[r2SCAN] NiAl₇ in P-1, neutral Al-on-Ni antisite (Al_Ni), 32-atom cell, Ni-rich (remark: doubtful: it includes the strain energy of another functional's geometry): energy of formation = 0.91 eV
[PBEsol] HfCoSi in F-43m (remark: without LO-TO splitting): highest optical phonon frequency at Γ = 271 cm^-1
[PBE] MnCu in R-3m, (11-20) surface, 9.0 Å film (remark: not the ground state): work function φ = 4.06 eV
[LDA] BiSbSeTe₂ in P1, neutral Te-on-Bi antisite (Te_Bi) (next to 1 Se and 5 Te), 30-atom cell, from the pure elements (remark: doubtful: it includes the strain energy of another functional's geometry): energy of formation = 1.00 eV
[PBEsol+D3(BJ)] GaAlO3 in R32, Sn substituting for Ga, 1 in 8 (remark: doubtful: it includes the strain energy of another functional's geometry): ΔE_sub = 3.40 eV
[r2SCAN+rVV10] 4H-SnS2 in P63mc, sheet, 4 layers: ionization potential = 6.93 eV; vs experiment: SnS2 (P-3m1): ionisation energy = 6.44 eV (single crystal, 300 K, slight surface contamination, possible band bending, XPS)
[PBEsol] ordered Cd₀.₅Hg₀.₅S₀.₅Se₀.₅ in R3m, neutral Cd vacancy (V_Cd), 28-atom cell (remark: doubtful: the moment doesn't fit the electron count, so bands are partly filled on this k-mesh): total spin moment ms of the cell = 0.735 μ_B, maximum local spin moment = 0.081 μ_B
[PBEsol] Ta₂CuAl in Pmmm, neutral Ta-on-Cu antisite (Ta_Cu), 32-atom cell: average outward breathing displacement of the defect's nearest neighbours = 0.029 Å, largest host-atom relaxation distance = 0.042 Å